When a substitutional germanium dopant (Ge$_{\mathrm{C}}$) in diamond (C) (1 out of 54) is calculated with GGA-PBE (remark: doubtful: it includes the strain energy of another functional's geometry), the substitution energy is 7.1 eV.

We ran PET-OMat-S (machine-learned potential) on a lead atom occupying a cadmium lattice site (Pb$_{\mathrm{Cd}}$) in Pt$_3$Cd (Pm$\bar{3}$m) (1 out of 8) and found that its substitution energy is 0.4 eV.